Compound; Space group; Functional; Cohesive energy correction ΔE_coh from diffusion quantum Monte Carlo [eV per atom]
CsAsO3; Pbcm; diffusion Monte Carlo on cohesion (with LDA's fixed nodes, against r2SCAN); 0.05
Zr2SbON3; P-3m1; diffusion Monte Carlo on cohesion (with LDA's fixed nodes, against r2SCAN); 0.13
SbO2F; P2_1/c; diffusion Monte Carlo on cohesion (with LDA's fixed nodes, against r2SCAN); 0.11
wurtzite-derived beryllium silicon nitride; -; diffusion Monte Carlo on cohesion (with LDA's fixed nodes, against r2SCAN); -0.01
BAsO4 (boron arsenate); Cc; diffusion Monte Carlo on cohesion (with LDA's fixed nodes, against r2SCAN+rVV10); -0.07
BeB2 (beryllium diboride); F-43m; diffusion Monte Carlo on cohesion (with LDA's fixed nodes, against r2SCAN); -0.31
Ba2AsI; R-3m; diffusion Monte Carlo on cohesion (with LDA's fixed nodes, against r2SCAN); 0.00
Be2TeSe; I-42d; diffusion Monte Carlo on cohesion (with LDA's fixed nodes, against r2SCAN); -0.09
α-boron oxide; -; diffusion Monte Carlo on cohesion (with LDA's fixed nodes, against r2SCAN+rVV10); -0.11
Ba3SiSe5; P6_3mc; diffusion Monte Carlo on cohesion (with LDA's fixed nodes, against r2SCAN); 0.04
Li2C2 (lithium carbide); Immm; diffusion Monte Carlo on cohesion (with LDA's fixed nodes, against r2SCAN); 0.05
Sb2O5 (antimony pentoxide); C2/c; diffusion Monte Carlo on cohesion (with LDA's fixed nodes, against r2SCAN); 0.11